## MgHfIr$_2$ (space group Fm-3m)
AM05 results
density of states within about 0.2 eV of the Fermi level: 0.092 states/eV per atom

## L21 Co$_2$MnSb, under 3 GPa pressure
r2SCAN results
lowest optical phonon at the zone centre (negative if imaginary): 205.4 cm⁻¹

## Co$_2$AlGe$_2$ (space group P-3m1)
LDA results
density of states within about 0.2 eV of the Fermi level: 0.357 states/eV per atom
shear modulus (Hill average): 76.73 GPa
Young's modulus (Hill average): 199.5 GPa
elastic constant C11: 253.0 GPa
elastic constant C12: 98.28 GPa
elastic constant C13: 111.2 GPa

## ScHfIr2 (space group Cmmm)
PBEsol results
density of states within about 0.2 eV of the Fermi level: 0.459 states/eV per atom
mean Fermi velocity: 5.768 10⁵ m/s
shear modulus (Hill average): 74.09 GPa
Young's modulus (Hill average): 198.1 GPa
Drude plasma energy (mean over directions): 5.553 eV
resistivity times mean free path, ρλ (mean over directions): 11.34 10⁻¹⁶ Ω m²

## BeHg$_2$Zn$_2$S$_5$ (space group R3m)
PBEsol results
volume: 20.4 Å³ per atom

## SrRuSi$_3$ (space group I4mm)
PET-OMat-S (machine-learned potential) results
bulk modulus: 97 GPa

## SrPbV2O8 (space group P-3)
PET-OMat-S (machine-learned potential) results
bulk modulus: 55 GPa

## AlB2-type MnB$_2$, +1.5% uniaxial strain parallel to [1-100]
EV93 results
net moment: 0.00 μB per atom
observed: unstrained MnB2 (AlB2 type, P6/mmm): saturation moment per atom = 0.0833 μB (bulk magnetic measurements)